DFT results

According to PBEsol, trimanganese dinitride (R3̄c) has a V/N of 8.7 Å3/atom.
According to HISS, the (110) surface of Ti₂Nb₂CN₃ (P4/mmm) (8.6 Å thick layer) has a work function φ of 2.96 eV.
According to HSE06, a neutral missing Sn atom in In₆GaSn₂ (C2/m) (27 atoms per supercell) has a density of electronic states g(E) within roughly 0.4 eV on either side of the Fermi level of 0.429 states/eV per atom.
At the PBEsol level, the (110) surface of RhBi₄ (P4/nbm) (13.3 Å thick layer) shows a surface energy γ of 0.61 J m⁻².
At the PBEsol level, a Li dopant on a Na site (site 1 of 2) in sodium manganese orthosilicate (Pc) (1/8 substitution) shows a net spin magnetisation per cell of 20 Bohr magnetons and a maximum spin magnetic moment on a single atom of 4.046 Bohr magnetons.
At the MACE-MPA-0 (machine-learned potential) level, RuCoCuAl (F4̄3m) shows a V/N of 12.7 Å3/atom.
According to MACE-MPA-0+D3(BJ) (machine-learned potential), CaMgP₂Te₃Se₃ (P1) has a ΔEf of -0.59 eV atom⁻¹.
According to BEEF-vdW, a Be dopant on a Ge site in Hf₅Ge₃ (P6₃/mcm) (1/12 substitution) has a density of electronic states g(E) within roughly 0.4 eV on either side of the Fermi level of 0.505 states/eV per atom.
At the BLYP level, a Ge dopant on an In site (6-fold site) in orthorhombic barium indium oxide (1/8 substitution) (remark: doubtful: it includes the strain energy of another functional's geometry) shows a substitution energy E_sub of 1.28 eV.
According to AM05, a 2D slab of In₆Ga₂TeSe₇ (remark: doubtful) has an electron affinity (EA) of 4.04 eV.
According to r2SCAN+rVV10, a neutral missing P atom in MgMnVP₂O₈F₂ (P1̄) (30 atoms per supercell) has a net spin magnetisation per cell of 7 Bohr magnetons.
According to GAM, the (112̄0) surface of YScCTe (P6₃mc) (5.5 Å thick layer) has an electron affinity (EA) of 3.62 eV.
According to SCAN+rVV10, NaCl-type indium monophosphide has a density of electronic states g(E) within roughly 0.4 eV on either side of the Fermi level of 0.478 states/eV per atom.
At the r2SCAN level, InGa₅Al₄P₆Sb₄ (C2) shows a reciprocal of the direction-averaged inverse hole effective mass of 0.219 m₀ and a mixing enthalpy with respect to Imm2 In₃Al₂P₃Sb₂ and Imm2 Ga₃Al₂P₃Sb₂ of 0.436 meV atom⁻¹.
According to MACE-MPA-0 (machine-learned potential), a Li dopant on a Ti site in Cu3Au-type TiPt₃ (1/8 substitution) has a substitution energy E_sub of 0.97 eV.
At the PBEsol level, neutral antisite Te on the Se sublattice (site 4 of 8) in a sheet of Mo₅Se₈Te₂ (30 atoms per supercell) (remark: doubtful) shows an electron affinity (EA) of 3.67 eV.